When a neutral I vacancy (site 3 of 3) in Mg2BrI3 (space group Pm) (24-atom cell) is calculated with LDA, the total magnetic moment per cell is 0.952 Bohr magnetons and the maximum atom-resolved spin moment is 0.322 Bohr magnetons.

When Ag1 B1 Ge1 O4 (space group No. 82) is calculated with HSE06, the calculated maximum gap around the Fermi energy is 3.590 eV and the calculated energy gap between occupied and unoccupied states is 3.590 eV.

We ran PBEsol on substitutional P on the Se site (PSe) (4-fold site) in Chevrel-phase Mo6BiSe8 (site fraction 1/16) and found that its electronic density of states near the Fermi level (within about 0.4 eV) is 0.462 states/eV per atom.

When Pb substituting for Sb in La6RhSb2 (space group P31m) (1 in 6) is calculated with HSE06 (remark: doubtful: it includes the strain energy of another functional's geometry), the ΔE_sub is 1.33 eV.

When a free-standing 2D crystal of S3 Sb2 (space group No. 11) (2 layers thick) is calculated with r²SCAN+D3(BJ), the hole eff. mass (directional harmonic avg.) is 0.262 m₀.

When substitutional C on the N site (CN) (site 1 of 8) in ordered In0.125Ga0.625Al0.25N (space group No. 8) (site fraction 1/16) is calculated with WC, the calculated maximum gap around the Fermi energy is 1.717 eV and the calculated energy gap between occupied and unoccupied states is 0.000 eV.

We ran PBEsol on Cu2 Se2 Si1 Te2 Zn1 (space group No. 1) and found that its mixing energy relative to Cu2ZnSiTe4 and Cu2ZnSiSe4 in the P1 structure is 12.01 meV atom⁻¹.

We ran PET-OMat-S+D3(BJ) (machine-learned potential) on Ba4As2S (space group Fd-3m) and found that its atomic volume is 43.4 A^3/atom.

When the Al1 Cu1 Ga1(100) surface (space group No. 129) (10.2 Å slab) is calculated with HSE06 (remark: doubtful), the electronic density of states near the Fermi level (within about 0.2 eV) is 0.235 states/eV per atom.

When Al3 As4 Bi1 In2 (space group No. 119) is calculated with PET-OMat-S (machine-learned potential), the atomic volume is 27.7 A^3/atom.

We ran r²SCAN+SOC on Li substituting for Ag in Pd5Au2Ag (space group Pbam) (1 in 4) (remark: doubtful: it includes the strain energy of another functional's geometry) and found that its ΔE_sub is -1.00 eV.

When LaNi2SnP (space group P4/nmm) is calculated with PBEsol, the frequency of the lowest Γ-point optical mode (negative values denote imaginary frequencies) is 46.22 1/cm.

When Mo6 Ta2 Ti1 (space group No. 162) is calculated with HSE06, the electronic density of states near the Fermi level (within about 0.4 eV) is 0.551 states/eV per atom.

When the As1 Ir1 Te1(001) surface (space group No. 198) (15.4 Å slab) is calculated with mBEEF, the electron affinity (EA) is 4.83 eV.

When the (110) surface of Sr2MgZn (space group P4/mmm) (5.5 Å film) is calculated with LDA (remark: doubtful), the electronic density of states near the Fermi level (within about 0.2 eV) is 0.862 states/eV per atom.

We ran PBEsol on substitutional Sb on the Te site (SbTe) in S2 Sn3 Te2 (space group No. 2) (site fraction 1/10) and found that its electronic density of states near the Fermi level (within about 0.4 eV) is 0.359 states/eV per atom.

When the (010) surface of Sc2Zr2O7 (space group C2/m) (13.3 Å film) is calculated with HSE06, the surface energy γ is 1.09 J/m^2.

When substitutional Cl on the F site (ClF) (3-fold site) in F6 Lu1 Rb3 (space group No. 12) (site fraction 1/18) is calculated with HSE06, the unit-cell parameter a is 11.61 Å, the unit-cell parameter b is 6.620 Å, the c-axis length is 6.741 Å, the mean shortest interatomic distance from the doping site is 2.664 Å and the ΔV_atom/V_atom is 3.514 %.

We ran r2SCAN on Fe2 Ga3 Ir4 Pd2 Ti4 Zn1 (space group No. 42) and found that its enthalpy of formation is -0.67 eV per atom.

We ran SG4 on substitutional Al on the Ge site (AlGe) in Ag1 Ge1 Sc1 (space group No. 187) (site fraction 1/12) (remark: doubtful: it includes the strain energy of another functional's geometry) and found that its ΔE_sub is 0.33 eV.

We ran r2SCAN on Ca3 P3 S1 Te2 Y3 (space group No. 8) and found that its enthalpy of formation is -1.87 eV per atom.

We ran TM on substitutional Gd on the Hf site (GdHf) in orthorhombic-II HfO2 (12.5% Gd doping) and found that its calculated maximum gap around the Fermi energy is 3.381 eV and its calculated energy gap between occupied and unoccupied states is 0.000 eV. In experiments on undoped HfO2 (phase not stated), the band gap is 5.6 eV.

When substitutional Au on the Ir site (AuIr) (site 1 of 2) in Ir1 Ta1 (space group No. 51) (site fraction 1/12) is calculated with HSE06, the electronic density of states near the Fermi level (within about 0.4 eV) is 0.596 states/eV per atom.

We ran r2SCAN on the (100) surface of Ta5Mo (space group C2/m) (4.9 Å film) and found that its surface energy γ is 2.78 J/m^2.

We ran PBEsol on Co1 Cr3 Nb2 (space group No. 166) and found that its electronic density of states near the Fermi level (within about 0.4 eV) is 1.348 states/eV per atom.

When Fe1 Mn1 Ni4 Pt2 (space group No. 25) is calculated with r²SCAN+rVV10, the electronic density of states near the Fermi level (within about 0.4 eV) is 0.496 states/eV per atom, the spin polarization near EF is -35.00 % and the maximum atom-resolved spin moment is 3.908 Bohr magnetons.

When the Ir1 Pd8(001) surface (space group No. 139) (7.7 Å slab) is calculated with r2SCAN, the mean nearest-neighbor separation is 2.661 Å, the slab thickness between the outermost nuclei is 5.885 Å and the min. internuclear distance is 2.625 Å.

We ran rev-vdW-DF2 on substitutional Sn on the Nb site (SnNb) in a sheet of Nb2 Pd1 Te6 (site fraction 1/6) and found that its workfunction is 4.77 eV.

We ran r2SCAN on the (101) surface of Mg4Pd5Au (space group P4/mmm) (12.6 Å film) and found that its electronic density of states near the Fermi level (within about 0.2 eV) is 0.300 states/eV per atom.

We ran PET-OMat-S (machine-learned potential) on Ca2 In3 Rh1 (space group No. 194) and found that its enthalpy of formation is -0.47 eV per atom.

We ran HSE06 on the C1 Si1 V3(001) surface (space group No. 62) (11.1 Å slab) and found that its electronic density of states near the Fermi level (within about 0.2 eV) is 0.375 states/eV per atom.

When a neutral vacant Sb site (VSb) (site 2 of 2) in Al5 Sb3 Te3 (space group No. 25) (supercell of 44 atoms) is calculated with MGGAC, the calculated maximum gap around the Fermi energy is 0.895 eV and the calculated energy gap between occupied and unoccupied states is 0.895 eV.